First-principles data

According to r2SCAN, Ba3Bi2ZnO9 (P-3m1) has an interband ε2 at 0.5 eV of 1.9, an interband ε2 at 0.75 eV of 2.4, an interband ε2 at 1 eV of 2.5, an interband ε2 at 1.25 eV of 2.4, an interband ε2 at 1.5 eV of 2.2 and an interband ε2 at 2 eV of 2.0.
At the r2SCAN level, Ca2Pt7 (R-3m, #166) shows an interband ε2 at 3 eV of 10 and an interband ε2 at 5 eV of 6.2.
At the r2SCAN level, TiIr3Al2 (P4/mmm, #123) shows an interband ε2 at 0.5 eV of 23, an interband ε2 at 0.75 eV of 15, an interband ε2 at 1 eV of 7.5, an interband ε2 at 1.25 eV of 10, an interband ε2 at 1.5 eV of 19 and an interband ε2 at 2 eV of 15.
According to r2SCAN, ZrNiRhAu (Pmmm, #47) has an interband ε2 at 3 eV of 30 and an interband ε2 at 5 eV of 6.8.
According to r2SCAN, ScNi2B (P6_222, #180) has an interband ε2 at 3 eV of 16 and an interband ε2 at 5 eV of 10.
At the r2SCAN+rVV10 level, Y5Se5S2 (C2/m, #12) shows an interband ε2 at 0.5 eV of 3.8, an interband ε2 at 0.75 eV of 3.6, an interband ε2 at 1 eV of 4.1, an interband ε2 at 1.25 eV of 3.9, an interband ε2 at 1.5 eV of 2.1 and an interband ε2 at 2 eV of 0.74.
At the r2SCAN+rVV10 level, SrAuBi (P6_3/mmc, #194) shows an interband ε2 at 3 eV of 11 and an interband ε2 at 5 eV of 6.0.
According to r2SCAN, Y2RhSn (P2_1/m, #11) has an interband ε2 at 0.5 eV of 48, an interband ε2 at 0.75 eV of 45, an interband ε2 at 1 eV of 39, an interband ε2 at 1.25 eV of 32, an interband ε2 at 1.5 eV of 24 and an interband ε2 at 2 eV of 16.
According to r2SCAN, Pt5Ga3 (Pbam, #55) has an interband ε2 at 0.5 eV of 22, an interband ε2 at 0.75 eV of 23, an interband ε2 at 1 eV of 36, an interband ε2 at 1.25 eV of 42, an interband ε2 at 1.5 eV of 43 and an interband ε2 at 2 eV of 25.
According to r2SCAN, Y2HfAl9 (P4/mmm, #123) has an interband ε2 at 0.5 eV of 53, an interband ε2 at 0.75 eV of 33, an interband ε2 at 1 eV of 24, an interband ε2 at 1.25 eV of 18, an interband ε2 at 1.5 eV of 17 and an interband ε2 at 2 eV of 24.
According to r2SCAN, Mg2Pd3Zn (Cmmm, #65) has an interband ε2 at 3 eV of 7.3 and an interband ε2 at 5 eV of 5.2.
At the r2SCAN+rVV10 level, KYCuSe3 (P21/m) shows an interband ε2 at 0.5 eV of 11, an interband ε2 at 0.75 eV of 4.1, an interband ε2 at 1 eV of 2.5, an interband ε2 at 1.25 eV of 1.7, an interband ε2 at 1.5 eV of 1.8 and an interband ε2 at 2 eV of 1.8.
At the r2SCAN level, MoGa (P4/nmm, #129) shows an interband ε2 at 3 eV of 34 and an interband ε2 at 5 eV of 14.
At the r2SCAN level, Ca3Pd2Zn3 (Cmcm, #63) shows an interband ε2 at 0.5 eV of 107, an interband ε2 at 0.75 eV of 55, an interband ε2 at 1 eV of 35, an interband ε2 at 1.25 eV of 23, an interband ε2 at 1.5 eV of 17 and an interband ε2 at 2 eV of 13.
According to r2SCAN, Ti5VC4 (C2/m, #12) has an interband ε2 at 3 eV of 13 and an interband ε2 at 5 eV of 9.1.
According to r2SCAN, Ti2ZnAl3 (Cmmm) has an interband ε2 at 3 eV of 12 and an interband ε2 at 5 eV of 16.
According to r2SCAN, CaYCu2 (Amm2, #38) has an interband ε2 at 0.5 eV of 84, an interband ε2 at 0.75 eV of 67, an interband ε2 at 1 eV of 40, an interband ε2 at 1.25 eV of 28, an interband ε2 at 1.5 eV of 19 and an interband ε2 at 2 eV of 8.3.
At the r2SCAN level, Y3IrCu2Al3 (P-62m, #189) shows an interband ε2 at 0.5 eV of 70, an interband ε2 at 0.75 eV of 46, an interband ε2 at 1 eV of 31, an interband ε2 at 1.25 eV of 17, an interband ε2 at 1.5 eV of 11 and an interband ε2 at 2 eV of 14.
According to r2SCAN, MgPd4Al3 (P4/mmm) has an interband ε2 at 3 eV of 6.2 and an interband ε2 at 5 eV of 5.6.
At the r2SCAN level, Ni3Zn2P (R-3m, #166) shows an interband ε2 at 0.5 eV of 31, an interband ε2 at 0.75 eV of 30, an interband ε2 at 1 eV of 31, an interband ε2 at 1.25 eV of 34, an interband ε2 at 1.5 eV of 30 and an interband ε2 at 2 eV of 18.
At the r2SCAN level, SrAu6Si2 (P4/mmm, #123) shows an interband ε2 at 0.5 eV of 36, an interband ε2 at 0.75 eV of 40, an interband ε2 at 1 eV of 29, an interband ε2 at 1.25 eV of 32, an interband ε2 at 1.5 eV of 27 and an interband ε2 at 2 eV of 17.
At the r2SCAN level, Rh3In2Ga (Cmmm) shows an interband ε2 at 0.5 eV of 26, an interband ε2 at 0.75 eV of 21, an interband ε2 at 1 eV of 20, an interband ε2 at 1.25 eV of 18, an interband ε2 at 1.5 eV of 17 and an interband ε2 at 2 eV of 15.
At the r2SCAN level, Ba2Pt4GeAs3 (P-4m2, #115) shows an interband ε2 at 3 eV of 8.1 and an interband ε2 at 5 eV of 8.0.
According to r2SCAN, Co2GaGe2 (P-3m1) has an interband ε2 at 3 eV of 10 and an interband ε2 at 5 eV of 27.